DFT results

According to rev-vdW-DF2, the reaction Ru(Me-amd)2(CO)2* + O* → Ru(Me-amd)2(CO)* + CO2* on Ru(10-15) (Me-amd: N,N'-dimethylacetamidinate) (remark: this method missed its lab check; only an estimate, as no saddle converged) has a transition-state energy relative to the separately adsorbed reactants of 2.06 eV.
At the RPBE//r²SCAN+rVV10 level, the reaction O(g) → O(surface) on Cl-passivated Si0.5Ge0.5(100)-2×1 (1 Cl/dimer atom) at an added O coverage of 6.5 atoms nm⁻² (1.23 nm² surface cell) (remark: r2SCAN+rVV10 missed its lab check on metals; a rebuilt layer, which a real surface needn't reach; one random arrangement of the alloy) shows a coverage-averaged reaction energy, 0 → this coverage of -6.11 eV.
According to transition-state theory on HSE06-D3(BJ)//r²SCAN+rVV10, the reaction GeH4 → GeH3* + H* (with the H going to the surface's O, opening one of the surface's Si-O bonds) on amorphous SiO2 surface bearing 4.1 OH groups per nm² (in-plane cell area 1.45 nm², pressure of the gas 10 Pa) (remark: r2SCAN+rVV10 missed its lab check on sticking probabilities; one patch of a glass that a learned potential made; the product can fall back, so it assumes a further step that takes 1 s; the reference surface relaxed to a lower form; the slab has a lower form; with estimated vibrations) has a log10(r_net / s⁻¹) per site at 150 °C, competing reactions neglected of -22.2, a log10(r_net / s⁻¹) per site at 250 °C, competing reactions neglected of -17.7, a log10(r_net / s⁻¹) per site at 350 °C, competing reactions neglected of -15.4 and a log10(r_net / s⁻¹) per site at 450 °C, competing reactions neglected of -15.0.
At the ωB97X-D3(BJ) (ωB97X-V for some structures) level, the reactant complex of the gas-phase oxidative addition Ru(cymene) + SiH2Cl2 → RuH(SiHCl2)(cymene) (triplet; cymene: p-cymene) shows an entropy relative to the separated reactants at 298 K and 1 bar of -158.4 J/(mol K).
At the rev-vdW-DF2 on r²SCAN+rVV10 geometries level, Sc/GaS monolayer with one upper-face S monovacancy (one Sc atom, no substrate) (remark: the same calculation in r2SCAN+rVV10 missed its lab check) shows a binding strength at the deepest site, measured from the isolated atom (positive if bound) of 4.46 eV, a transition-state energy for penetration relative to the free atom of -2.31 eV, an energy at the most stable site relative to an adatom on the pristine sheet of -3.08 eV and an energy relative to an adatom on the pristine sheet at the transition state for passing through of -0.92 eV.
At the transition-state theory with Eckart tunneling on ωB97M-V//ωB97X-D3(BJ) level, the gas-phase oxidative addition Co(CH2CHCH2)(CO)2 + Si2H6 → Co(CH2CHCH2)(SiH3)2(CO)2 (remark: this method missed its lab check on rates; may be far slower at low pressure) shows a log10 per-collision reaction probability (HPL, 100 °C) of -9.9, a log10 per-collision reaction probability (HPL, 200 °C) of -9.0, a log10 per-collision reaction probability (HPL, 300 °C) of -8.3 and a log10 per-collision reaction probability (HPL, 400 °C) of -7.9.
According to LDA, polar orthorhombic (Pca21) ZrO2 with Gd on 12.5% of the cation sites, Si on 6.25% of the cation sites and compensating vacancies on 3.12% of the O sites (stress-free, one quasi-random Zr26Gd4Si2O62 cell, single domain, axis 1 the long one and 3 along the polarization as counted from fluorite) (remark: not checked against measurements; the polar phase is strongly distorted; functionals disagree widely) has a piezoelectric coefficient d33 of -2.1 pm/V and a d33,f (clamped film, along c) of -1.67 pm/V.
At the PBEsol level, Sr-substituted m-phase Hf0.5Zr0.5O2 (P21/c) with a Sr cation fraction of 6.25% and a compensating O-vacancy fraction of 3.12% (0% biaxial strain relative to the polar phase's (001) plane, lowest-energy orientation for this phase, one Hf15Zr15Sr2O62 SQS cell) (remark: not checked against measurements) shows a shortest edge length of the pseudo-cubic unit cell of 5.040 Å, a middle pseudocubic lattice parameter of 5.266 Å and a max(apc, bpc, cpc) of 5.297 Å.
At the r²SCAN+rVV10 level, wurtzite Al0.83Sc0.17N with Gd on 12.5% of the cation sites (stress-free, one quasi-random Al34Sc8Gd6N48 cell) shows a mean Born effective charge of N, ⊥ c of -2.76 e and a mean Z*33 of N (3 ∥ c) of -2.93 e.
According to r²SCAN, Ga-site-doped GaN (P63mc, [Si]/([Si]+[Ga]) = 6.25%, N_Si = 2.7×10²¹ cm⁻³) (regularly spaced neutral dopants, constrained to the pristine r2SCAN cell, no SO coupling) (remark: not checked against measurements) has an energy of the lowest VBM-derived level in the doped crystal relative to the undoped VBM of -0.735 eV, a share of the valence-band-edge spectral weight in the lowest split level of 7 %, a doping-induced shift of the second-lowest VBM-derived level of -0.077 eV and a share of the valence-band-edge spectral weight in the second-lowest split level of 83 %.
At the harmonic transition-state theory on RPBE//rev-vdW-DF2 level, the surface reaction CHCHCHCHCHO* + O* ⟶ CHCHCHCHCO* + OH* on the Rh(111) slab (remark: a lower path, on which other bonds change too, may exist) shows a log10 k_fwd (s⁻¹ per site, unit coverages) at 200 °C of -3.2, a log10 k_fwd (s⁻¹ per site, unit coverages) at 300 °C of -0.3, a log10 k_fwd (s⁻¹ per site, unit coverages) at 400 °C of 1.8 and a 300 °C reverse rate constant per site at unit coverages, log10(k/s⁻¹) of -2.4.
According to r²SCAN+rVV10, tetrakis(dimethylamido)hafnium adsorbed on a full inhibitor layer of 3-hexyne (bound by hexyne → C6H9* + ½ H2; 3.0 per nm²) on bare Pt(111) slab (1.67 nm² supercell) (remark: not checked against measurements) has an adsorption energy of the intact molecule, negative when bound of -0.78 eV.
At the rev-vdW-DF2 level, solid Ga(C4H11N)(Me)Cl2 (C4H11N has SMILES CC(C)(C)N) (molecular crystal, space group P212121, 4 formula units per primitive cell, hypothetical packing copied from the Al analogue) shows an average Ga–Cl bond length of 2.246 Å, an average Ga–C bond length of 1.954 Å, an average Ga–N bond length of 2.039 Å, a nearest Cl–H distance between neighboring molecules of 2.51 Å, an intermolecular d_min(H···H) of 2.29 Å and a nearest C–H distance between neighboring molecules of 2.95 Å.
According to r²SCAN, an Na atom dissolved interstitially in amorphous MgSiO3 (charge state +1, averaged over the lowest-energy site in each cell) (remark: a learned potential made the glass) has a Bader charge on the Na atom of 0.90 e and a total spin moment M_tot of 0 μB.
At the B2GP-PLYP-D3(BJ)//ωB97X-D3(BJ) level, the gas-phase dissociative ionization e⁻ + SiH(NHtBu)2 → SiH(NHtBu) + NHtBu⁺ (rearranged) + 2 e⁻ (remark: not checked against measurements) shows a thermochemical threshold Eth(0 K) of 7.43 eV.
At the r²SCAN ΔSCF level, an oxygen interstitial defect paired with germanium replacing silicon in β-silicon nitride (charge 0, atom: N with 1 O at 1.51 Å, 2 Si at 1.77 to 1.83 Å and 1 Ge at 1.88 Å, 1.5 Å from the defect) (remark: such values missed their lab check) shows a N 1s core-level shift relative to the same site in the perfect crystal of 2.33 eV, a N 1s core-level binding energy shift relative to the average over N sites in the perfect crystal of 2.44 eV, an initial-state term of ΔEB(N 1s) (defective minus perfect crystal, same site) of 2.60 eV and a screening contribution to the N 1s binding-energy shift with respect to the corresponding site in the pristine crystal of -0.27 eV.
At the r²SCAN with semicore states level, an O atom (bonded to 2 Ga and 1 Zn at 1.81 to 1.97 Å) in a-InGaZnO4 at a low density of 4.75 g/cm³ (no defects, quench #7) (remark: such values missed their lab check; a learned potential made the glass) shows a ¹⁷O quadrupole coupling constant (C_Q) of 4.71 MHz.
At the r²SCAN+rVV10 level, TiN(111), with a full layer of O in the places of the next N, after adsorbing 3.2 Cl per nm² (0.93 nm² surface cell) (remark: a rebuilt layer, which a real surface needn't reach) shows an average Bader charge before modification on lifted surface Ti bonded to 1 added Cl of 2.09 e, a mean Bader charge after the modification, lifted surface Ti bonded to 1 Cl of the added atoms of 2.21 e, an avg. Ti–O backbond length, pre-modification (only bonds left intact, raised surface Ti with 1 added Cl attached) of 1.957 Å and an average post-modification Ti–O bond distance over the unbroken backbonds of lifted surface Ti coordinated to 1 added Cl of 1.831 Å.
At the rev-vdW-DF2 level, pyrrole adsorbed on Co(0001), with a full layer of H in fcc hollows (undissociated, 1.19 molecules/nm²) (remark: not checked against measurements) shows an adsorption energy, negative when adsorption is favourable of -0.45 eV.
At the r²SCAN level, an In atom (with a share of the trapped electrons; neighbours O at 2.13, 2.21, 2.22 and 2.42 Å; nearest metal Ga at 2.69 Å; 2.03 Å from the defect) at an O vacancy (charge 0; the missing O was bonded to 1 In, 1 Ga and 1 Zn; nearest metals Ga at 1.4 Å, Zn at 2.0 Å, In at 2.0 Å, In at 3.3 Å and Zn at 3.4 Å) in amorphous multicomponent oxide with In, Ga and Zn cations in a mole ratio of 2:3:1 (remark: such values missed their lab check, which had only other elements; a learned potential made the glass; the sign means little, as η is near 1) shows a ¹¹⁵In quadrupolar coupling constant C_Q of -280 MHz and an asymmetry ηQ of the quadrupole coupling tensor of 0.94.
According to HSE06, a nitrogen interstitial defect paired with a substitutional antimony dopant in diamond cubic silicon (charge +1, spin 1/2, about Cs symmetry, nucleus: Si with 1 N at 1.77 Å and 3 Si at 2.33 to 2.44 Å, 3.04 Å from the atom with the most spin) (remark: sensitive to the k-mesh) has a N↑ − N↓ in the atom's Voronoi cell of 0.016 electrons, a s-orbital spin population in the atom's PAW sphere of 0.006 electrons, a l = 1 component of the spin population in the atom's PAW sphere of 0.005 electrons and a Nd↑ − Nd↓ in the atom's PAW sphere of 0.001 electrons.
At the HSE06 ΔSCF on r²SCAN+rVV10 geometries level, a C atom (in C7H9Ru; bonded to 2 H and 2 C) of the adsorbed product of the step O-H* + Ru(EtCp)2 → O-Ru(EtCp)* + EtCpH on OH-terminated m-HfO2(-111) (terminal OH: 2.3 nm⁻², bridging OH: 2.3 nm⁻²) (θ = 0.76 nm⁻²) (remark: not checked against measurements; the product may have lower forms) shows a core-level C 1s binding-energy shift (relative to C bonded to 2 H and 2 C in gaseous Ru(EtCp)2) of -0.16 eV.
At the HSE06-D3//r²SCAN+rVV10 level, atomic Cl adsorbed on amorphous Si2N2O with 1.7 NH2, 3.4 OH and 3.4 NH per nm² (coverage 0.85 per nm²) (remark: not checked against measurements; one small patch, and a learned potential made the glass; the surface is metastable, as it has a lower form) shows an adsorption energy, negative when adsorption is favourable of -1.13 eV and an adsorption energy per half Cl2 molecule consumed, free Cl2 as reference of 0.18 eV.
At the HSE06 band edges on the r²SCAN+rVV10 line-up level, a (001)-oriented ferroelectric BaTiO3 film (P4mm) sandwiched between short-circuited TiN(001) electrodes (16 cation planes thick, ending in TiO2 below and BaO above, rock-salt TiN strained to fit the film, abrupt single-domain model, polarized toward the top interface) (remark: this method missed its lab check; the electrode is strained by up to 6.1%; carriers spilled into the film in r2SCAN+rVV10, so barriers and fields reflect a pinned band edge, not the interface) shows a conduction-band offset from the electrode Fermi level (P away from the interface) of 0.37 eV, a conduction-band offset from the electrode Fermi level (P toward the interface) of 0.18 eV, a hole barrier height for polarization directed away from the interface of 2.96 eV and a p-type Schottky barrier with polarisation pointing towards the interface of 3.15 eV.
At the r²SCAN level, the hcp Ru(0001) / L12 Al3Zr(111) junction (bottom layer named first, 13:3 surface-cell coincidence, residual strain ≤ 1.3%, close-packed rows at 16° to those of the preceding crystal) (remark: an idealized interface) shows a vertical spacing between the top Ru plane and the bottom Al3Zr plane of 2.25 Å, a shortest Ru-Al distance between the lower Ru and the upper Al3Zr of 2.44 Å and a shortest Ru-Zr distance between the lower Ru and the upper Al3Zr of 2.64 Å.
At the ωB97M-V//ωB97X-D3(BJ) level, gaseous SnCl2(NEt2) (name: dichloro(diethylamido)tin) shows a ΔE for relaxation of the cation from the neutral geometry to a weakly bound fragment complex of -2.78 eV and a ΔE_relax (anion, neutral geometry → anion geometry) of -0.57 eV.
At the r²SCAN+rVV10 level, α-PbO2-type TiO2 with 2 Gd for Ti and 1 O vacancy in 8 formula units (lowest arrangement found, stress-free, space group P1) (remark: not checked against measurements; the α-PbO2-type cell is probably only metastable; the α-PbO2-type cell is partly reconstructed; the α-PbO2-type cell's phonons weren't tested) shows a min(a, b, c) of 4.724 Å, a middle lattice parameter of 5.133 Å, a max(a, b, c) of 5.466 Å, a Vf.u. of 33.01 Å³ and a maximum ionic displacement relative to the ideal sites of 0.99 Å.
According to B2GP-PLYP-D3(BJ)//ωB97X-D3(BJ), the gas-phase dissociative electron attachment e⁻ + PbF2 → PbF⁻ + F (remark: not checked against measurements) has a thermochemical threshold Eth(0 K) of 3.50 eV.
According to HISS + one-dimensional multiphonon theory with HSE06 coupling, a vacancy on the oxygen sublattice in α-aluminium oxide (net spin moment: 1 μB for charge -1, 0 μB for charge -2) (remark: one charge is never the lowest (negative U); such values missed their lab check badly, and real capture can be far faster) has a direct NMP electron capture cross section, 300 K, charge state -1 of 1.2e-19 cm².
At the HSE06 level, interstitial Cl in Dy2O3 (space group Ia-3) shows a minimum Cl–O interatomic distance in charge state +1 of 1.81 Å.
At the r²SCAN level, a Zn atom (bonded to 4 O; 2.47 Å from the defect) at interstitial H (charge +1; as a hydroxyl; nearest metals Zn at 2.5 Å, Zn at 2.5 Å, Zn at 2.6 Å, Zn at 2.6 Å and Zn at 2.6 Å) in In-Zn-O in the amorphous phase (In:Zn at. ratio 1:3) (remark: such values missed their lab check; a learned potential made the glass; includes a lasting rearrangement of the glass) shows a ⁶⁷Zn quadrupole coupling C_Q (eQV_zz/h) of 26.4 MHz and an asymmetry ηQ of the quadrupole coupling tensor of 0.20.
According to LAK, L21 AlHfNi2 (remark: not checked against measurements) has a ballistic conductance per unit area across the (001) plane of 0.671 ×10¹⁵ S/m², a ballistic conductance per unit area across the (110) plane of 0.770 ×10¹⁵ S/m², a ballistic conductance per unit area across the (111) plane of 0.830 ×10¹⁵ S/m² and an average Sharvin conductance per unit area over all plane orientations of 0.768 ×10¹⁵ S/m².